Computed values

When orthorhombic NbMoRh2Pt2Zn2 (space group #21) is calculated with SevenNet-l3i5 (machine-learned potential), the G_VRH is 49.93 GPa, the Young's modulus E in the Hill approximation is 137.7 GPa, the Poisson's ratio (Hill) is 0.379, the longitudinal wave speed c_L in a polycrystal is 4.527 km s⁻¹, the aggregate shear-wave velocity V_S is 1.997 km s⁻¹ and the Θ_D (elastic) is 271.0 K.